At the DFT-r2SCAN level, a Zn atom (bonded to 4 O; 3.91 Å from the defect) at interstitial H (charge +1; as a hydroxyl; nearest metals Zn at 2.3 Å, Zn at 2.3 Å, Zn at 2.6 Å, Zn at 2.6 Å and Zn at 2.7 Å) in amorphous In-Zn-O with In:Zn = 1:5 (remark: such values missed their lab check; a learned potential made the glass) shows a quadrupole coupling C_Q of ⁶⁷Zn of -12.5 MHz and a field-gradient asymmetry η of 0.21.